1. amorphous form of InGaZnO₄, H atom (of a hydroxyl; nearest O at 0.963 and 2.54 Å; its O has In at 2.12 Å (which has 6 O), In at 2.13 Å (6 O)) at interstitial H (charge +1; as a hydroxyl; nearest metals In at 2.6 Å, In at 2.7 Å, Ga at 3.0 Å, Ga at 3.0 Å and Zn at 3.4 Å): LAK on r2SCAN geometries (remark: such values missed their lab check, which had only other elements; a learned potential made the glass) quadrupolar coupling C_Q(²H) 0.312 MHz, η_Q 0.07